compound, symmetry, system, theory, "Q_Bader(H), q = +2 [e]", "Q_Bader(H), q = 0 [e]"
ordered AlSb0.5As0.5, "P-4m2, no. 115", "H replacing Sb (H_Sb), alloy with ordered site occupancies", r2SCAN+rVV10, -0.80, -0.82